Within r2SCAN+rVV10, the reaction MoCl5 → MoCl4* + Cl* at a full inhibitor layer of hexanethiol (bound by HexSH + OH* → C6H13S* + H2O; 4.5 per nm²) on amorphous Al2O3 with 7.2 OH per nm² (1.11 nm² cell) (remark: a surface atom is drawn up, over an unknown barrier; an unconfirmed saddle; one patch of a glass that a learned potential made; the slab has a lower form) is found to have a reacting Mo-O distance at the transition state of 2.01 Å, a reacting Cl-Al distance at the transition state of 2.20 Å, a reacting Mo-Cl distance at the transition state of 3.27 Å and a reacting O-Al distance at the transition state of 1.85 Å. Within ωB97M-V//ωB97X-D3(BJ), the gas-phase ion-pair formation e⁻ + Ir(MeCp)(C2H4) → Ir(C2H4)⁺ + MeCp⁻ + e⁻ (remark: not checked against measurements) is found to have a thermochemical threshold at 0 K of 9.74 eV. Within r2SCAN+rVV10 with HSE06 band edges, P_Se in hexagonal cadmium(II) selenide (using elemental reference phases for the atomic chemical potentials) (remark: not checked against measurements) is found to have a formation energy for EF in the middle of the band gap of 2.16 eV and a most stable charge state with the Fermi level at midgap of -1 e. An In atom (with a share of the trapped electrons; neighbours O at 2.10, 2.12, 2.18 and 2.30 Å; nearest metal In at 2.87 Å; 5.38 Å from the defect) at interstitial H (charge -1; as a hydroxyl; nearest metals In at 2.6 Å, In at 2.7 Å, In at 3.0 Å, In at 3.1 Å and In at 3.2 Å) in amorphous In2O3 was studied in r²SCAN (remark: a learned potential made the glass; it may ionize in a larger cell; metals trap two of the electrons, and in HSE06 such forms are almost never as stable as charge +1; includes a lasting rearrangement of the glass), where its increase in s-electron count within the atomic sphere relative to the same atom without the defect equals 0.07. Within transition-state theory on ωB97M-V//r2SCAN+rVV10, bis(cyclopentadienyl)ruthenium adsorbed on amorphous Si3N4 with 4.3 NH2 and 4.3 NH per nm² (1.16 nm² cell, gas at 10 Pa) (remark: not checked against measurements; one patch of a glass that a learned potential made; the slab has a lower form) is found to have a common logarithm of the fraction of sites occupied by the intact molecule at equilibrium at 250 °C, disregarding reactions of -4.8. Within ωB97M-V//r2SCAN+rVV10, the reaction C2H5* → C2H5(g) (desorption of a radical) at a surface Ga atom on H-precovered GaN(0001), reaction site excepted (H adatoms at 0.75 per surface atom, one of them on an adjacent Ga, 1.05 nm² cell) (remark: not checked against measurements) is found to have a reaction energy for desorption of 3.56 eV. the gas-phase ligand exchange MoO2Cl2 + Al(N(CH3)2)3 → MoO2(N(CH3)2)Cl + Al(N(CH3)2)2Cl was studied in ωB97X-D3(BJ), where its entropy of the singlet transition state for step 1 of 2 relative to the separated reactants at 298 K and 1 bar equals -210.4 J/(mol K) and its ΔZPVE (TS minus isolated reactants, singlet PES, step 1 of 2) equals 10.4 kJ/mol. The reaction Al-N + HBr → Al-Br + H-N of one molecule with one Al-N bond in a-AlN (single representative site, initially r(Al–N) = 1.87 Å, 4 N on the attacked Al, 3 Al on the leaving N, angles to the bond 110°/114°, final state (FS)) was studied in r2SCAN+rVV10 (remark: a learned potential made the glass; other bonds change too; the molecule falls apart with no barrier; the attacked bond doesn't fully break), where its Bader charge on the attacked Al atom equals 2.42 e, its leaving N Bader charge equals -2.02 e, its AIM charge on the bromine atom from the reactant molecule equals -0.94 e and its net Bader charge on the transferring H equals 0.38 e. An O atom (bonded to 3 Hf at 1.99 to 2.11 Å; 3.3 Å into the monoclinic HfO2(001) from the electrode's outer plane) in a stack of monoclinic HfO2(001) between TiN(111) electrodes was studied in r2SCAN ΔSCF (remark: atoms' shifts narrowly missed their lab check; one small model of the interface; the shift's zero is unsure by a few tenths of an eV), where its O 1s core-level shift with respect to the mean binding energy 3–5.5 Å from the metal in m-HfO2(001) equals -0.17 eV. Within DFT-LDA, Pca2₁ HfO2 with 3.12% Gd on cation sites and 1.56% F on anion sites (σ = 0, Hf31GdO63F SQS (one configuration), monodomain, direction 1 = longest axis, direction 3 = +P defined from the fluorite structure) (remark: not checked against measurements) is found to have an elastic constant C11 of 421 GPa, an elastic constant C22 of 412 GPa, an elastic constant C33 of 396 GPa, an elastic constant C23 of 140 GPa, an elastic constant C13 of 134 GPa and an elastic constant C12 of 171 GPa. Within optB88-vdW//rev-vdW-DF2, Cp adsorbed on Mo(111) (remark: the same calculation in rev-vdW-DF2 missed its lab check) is found to have a ΔEf [CH4(g)/H2(g) reference] of 3.61 eV. O-atom loss on electron ionization of gaseous MoOClBr (products: MoClBr⁺ + O + 2 e⁻) was studied in ωB97M-V//ωB97X-D3(BJ) (remark: not checked against measurements), where its thermochemical threshold at 0 K equals 15.12 eV.